{"formula": "amorphous InGaZnO4 of low density (4.75 g/cm³)", "case": "O atom (bonded to 1 Ga and 2 Zn; 2.85 Å from the defect) at an O vacancy holding one H (charge -1; as H on metal; the missing O was bonded to 1 In, 1 Ga and 1 Zn; nearest metals Zn at 1.6 Å, Ga at 2.0 Å, In at 2.5 Å, Ga at 3.2 Å and Zn at 3.7 Å)", "xc": "HSE06 on r2SCAN geometries", "remark": "such values missed their lab check; a learned potential made the glass; metals trap two of the electrons, and in HSE06 such forms are almost never as stable as charge +1", "NQCC C_Q for ¹⁷O [MHz]": 4.39}